{"compound": "Si0.5Ge0.5(100)-(2×1), with one H on each dimer atom", "system": "etch step (*GeH)(*Si)2SiH + H(g) → (*GeH)(*Si)SiH2 + *Si• (H• breaking the Si-Si back bond), at a site with one Si that starts bonded to H at 1.49, Si at 2.35, Si at 2.36 and Ge at 2.46 Å, whose 2.36 Å bond breaks, 1.22 nm² cell", "method": "r²SCAN+rVV10", "remark": "its k-points omit Γ, so the gap may be too wide; one random arrangement of the alloy", "vacuum-aligned HOMO level of the starting slab [eV]": -5.06, "energy of the lowest unoccupied state of the initial slab, referenced to vacuum [eV]": -3.38}
{"compound": "hydroxylated α-cristobalite SiO2(101) (single silanols, 4.9 OH/nm²)", "system": "reaction O-Al(iBu)2* + NH3 → O-Al(iBu)(NH2)* + isobutane (co-reactant's ligand exchange; following O-H* + Al(iBu)3 → O-Al(iBu)2* + isobutane; the grafted Al is bonded to one O and one OH of the surface), 1.63 nm² surface cell", "method": "r²SCAN+rVV10", "highest occupied level of the slab relative to the vacuum level after the reaction and removal of any gaseous product [eV]": -6.54, "position of the reacted slab's lowest empty electronic state relative to E_vac after release of any product gas [eV]": -1.27, "change in outward dipole moment per cell from the pre-reaction to the post-reaction surface (any gaseous product removed) [e Å]": 0.49}
{"compound": "hydroxylated monoclinic HfO2(-111), with 2.3 terminal OH and 2.3 bridging OH per nm²", "system": "reaction O-H* + GaCl3 → O-GaCl2* + HCl (first ligand exchange), 1.31 nm² cell", "method": "r²SCAN+rVV10", "vacuum-referenced highest occupied level of the unreacted slab [eV]": -7.02, "E_LUMO of the slab vs. vacuum (before the step) [eV]": -2.18, "highest occupied level of the slab relative to the vacuum level after the reaction and removal of any gaseous product [eV]": -7.40, "position of the reacted slab's lowest empty electronic state relative to E_vac after release of any product gas [eV]": -2.58}
{"compound": "Cu2O(111) (clean surface)", "system": "etch step SF4(g) → F (on 1 Cu) + SF3 (on 1 O), with the surface's Cu-Cu, Cu-Cu, Cu-Cu, Cu-Cu and Cu-Cu formed, and Cu-Cu, Cu-Cu, Cu-Cu, Cu-Cu and Cu-Cu parted (SF4 breaking its S-F bond), 1.24 nm² supercell", "method": "r²SCAN+rVV10", "remark": "the reference surface relaxed to a lower form; the surface is metastable, as it has a lower form", "vacuum-aligned HOMO level of the starting slab [eV]": -5.04, "energy of the lowest unoccupied state of the initial slab, referenced to vacuum [eV]": -4.19, "outward dipole moment of the cell with the products adsorbed, relative to the unreacted surface [e Å]": -0.14}
{"compound": "ZrO2(001) (monoclinic, clean surface)", "system": "etch step *Zr + *OH + HCl(g) → *Zr-Cl + H2O(g) (HCl turning OH into H2O; once the site has reacted with 1 HCl), 1.07 nm² supercell", "method": "r²SCAN+rVV10", "remark": "the reference surface relaxed to a lower form; the surface is metastable, as it has a lower form", "vacuum-aligned HOMO level of the starting slab [eV]": -7.42, "energy of the lowest unoccupied state of the initial slab, referenced to vacuum [eV]": -3.44, "highest occupied energy level of the slab relative to vacuum after the reaction step and removal of any gaseous product [eV]": -7.97, "bottom of the slab's unoccupied states relative to vacuum at the end of the step, with any evolved gas removed [eV]": -3.98}
{"compound": "β-Si3N4(0001) terminated with 6.0 NH2 and 6.0 NH groups per nm²", "system": "reaction N-H* + GeMe4 → N-GeMe3* + CH4 (first ligand exchange), 1.50 nm² surface cell", "method": "r²SCAN+rVV10", "vacuum-referenced highest occupied level of the unreacted slab [eV]": -4.24, "E_LUMO of the slab vs. vacuum (before the step) [eV]": -0.54, "Δμz per cell at the TS relative to the surface before reaction (z along the outward normal) [e Å]": -0.44}
{"compound": "hydroxylated α-Al2O3(0001) slab carrying 15.3 bridging OH groups per square nanometre", "system": "reaction O-AlMe(OiPr)* + N2O → O-Al(OMe)(OiPr)* + N2 (oxidant's insertion; following O-H* + AlMe2(OiPr) → O-AlMe(OiPr)* + CH4; the grafted Al is bonded to one O and one OH of the surface), 1.37 nm² surface cell", "method": "r²SCAN+rVV10", "highest occupied level of the slab relative to the vacuum level after the reaction and removal of any gaseous product [eV]": -5.82, "position of the reacted slab's lowest empty electronic state relative to E_vac after release of any product gas [eV]": -0.97, "change in outward dipole moment per cell from the pre-reaction to the post-reaction surface (any gaseous product removed) [e Å]": -0.11}
{"compound": "H/Ge(100)-(2×1) with H-Ge-Ge-H dimers", "system": "etch step (*Ge)2GeF2 + HF(g) + NH3(g) → (*Ge)GeF3 + *GeH + NH3(g) (HF breaking the Ge-Ge back bond, with NH3 as the proton's relay; once the site has reacted with 1 HF), 1.28 nm² supercell", "method": "r²SCAN+rVV10", "remark": "its k-points omit Γ, so the gap may be too wide", "vacuum-aligned HOMO level of the starting slab [eV]": -5.26, "energy of the lowest unoccupied state of the initial slab, referenced to vacuum [eV]": -3.79, "highest occupied energy level of the slab relative to vacuum after the reaction step and removal of any gaseous product [eV]": -5.47, "bottom of the slab's unoccupied states relative to vacuum at the end of the step, with any evolved gas removed [eV]": -3.99}
{"compound": "hydroxylated wurtzite ZnO(0001), with 5.6 bridging OH per nm²", "system": "reaction O-H* + SnCl4 → O-SnCl3* + HCl (first ligand exchange), 1.08 nm² cell", "method": "r²SCAN+rVV10", "remark": "the polar slab has an unscreened field", "vacuum-referenced highest occupied level of the unreacted slab [eV]": -4.21, "E_LUMO of the slab vs. vacuum (before the step) [eV]": -2.68}
{"compound": "H-terminated Si(111) (one H per surface Si atom)", "system": "etch step (*Si)3Si• + C2F6(g) → (*Si)3SiF + CF3(CF2)(g) (the dangling bond taking F from C2F6), 1.15 nm² supercell", "method": "r²SCAN+rVV10", "remark": "its k-points omit Γ, so the gap may be too wide", "vacuum-aligned HOMO level of the starting slab [eV]": -5.06, "energy of the lowest unoccupied state of the initial slab, referenced to vacuum [eV]": -3.96, "highest occupied energy level of the slab relative to vacuum after the reaction step and removal of any gaseous product [eV]": -5.25}
{"compound": "InP(110) (clean surface)", "system": "reaction In(CH3)3(g) → In(CH3)2* + CH3* (dissociative adsorption; In(CH3)2 goes to the P atom and CH3 to the In atom) at two bonded surface atoms (bare In and bare P), 1.47 nm² surface cell", "method": "r²SCAN+rVV10", "remark": "its k-points omit Γ, so the gap may be too wide", "vacuum-referenced highest occupied level of the unreacted slab [eV]": -5.61, "E_LUMO of the slab vs. vacuum (before the step) [eV]": -3.66}
{"compound": "GaN(10-10) (clean surface)", "system": "etch step *NH + HCl(g) → Cl (on 1 Ga) + *NH-H (HCl splitting its H-Cl bond; once the site has reacted with 1 HCl), 0.99 nm² supercell", "method": "r²SCAN+rVV10", "vacuum-aligned HOMO level of the starting slab [eV]": -6.34, "energy of the lowest unoccupied state of the initial slab, referenced to vacuum [eV]": -4.35, "highest occupied energy level of the slab relative to vacuum after the reaction step and removal of any gaseous product [eV]": -6.67, "bottom of the slab's unoccupied states relative to vacuum at the end of the step, with any evolved gas removed [eV]": -4.63}
{"compound": "GaAs(110) (clean surface)", "system": "etch step *GaBr + Br2(g) → *GaBr-Br + Br (on 1 As), where Br is shared with Ga (Br2 splitting its Br-Br bond; once the site has reacted with 1 Br2), 1.35 nm² supercell", "method": "r²SCAN+rVV10", "remark": "its k-points omit Γ, so the gap may be too wide", "vacuum-aligned HOMO level of the starting slab [eV]": -5.91, "energy of the lowest unoccupied state of the initial slab, referenced to vacuum [eV]": -4.22}
{"compound": "otherwise H-covered Al0.5Ga0.5N(0001)", "system": "reaction NH2* + H* → NH3(g) (recombinative desorption) at two neighbouring top atoms (Ga-NH2 and Ga-H), H on three top atoms in four, 1.02 nm² cell", "method": "r²SCAN+rVV10", "remark": "its k-points omit Γ, so the gap may be too wide; one random arrangement of the alloy; the surface rearranged as it relaxed", "highest occupied level of the slab relative to the vacuum level after the reaction and removal of any gaseous product [eV]": -5.71, "position of the reacted slab's lowest empty electronic state relative to E_vac after release of any product gas [eV]": -4.20}